Simulation summary

[r²SCAN] HfO2 (space group #137), ruthenium on the hafnium site (remark: this charge state isn't settled): nearest-neighbour Ru–O distance, charge state 0 = 1.92 Å, off-center distance of the Ru dopant, charge state 0 = 0.35 Å, nearest-neighbour Ru–O distance, charge state -1 = 2.04 Å, off-center distance of the Ru dopant, charge state -1 = 0.32 Å, nearest-neighbour Ru–O distance, charge state -4 = 2.05 Å, off-center distance of the Ru dopant, charge state -4 = 1.27 Å
[r²SCAN+rVV10] polar orthorhombic Hf0.5Zr0.5O2 (space group 29) with a cation-site Ce fraction of 6.25%, (001) film at -2% biaxial strain, one quasi-random Hf15Zr15Ce2O64 cell (remark: not checked against measurements): mean static dielectric constant at fixed strain = 22.6, through-thickness static dielectric constant at fixed strain = 24.7, direction-averaged optical permittivity = 5.04, εaa(0) at fixed strain, a being the long axis = 19.7, strain-clamped static dielectric constant εbb = 23.4, ε33^S (static, polar axis c) = 24.7